formula; symmetry; theory; result; experiment
HgAl₂Te₄ (mercury aluminum telluride); I-42m, #121; HSE06+D3; "calculated smallest valence-to-conduction band separation at the same k-point 2.05 eV; density ρ 6.00 g/cm³; energy relative to competing phases 9 meV/atom"; HgAl2Te4 (phase not stated): density = 5.81 g/cm³ (defect chalcopyrite structure uncertain)
Tl₂Re₃Se₆ (thallium rhenium selenide); C2/c, #15; HSE06; calculated smallest valence-to-conduction band separation at the same k-point 1.81 eV; -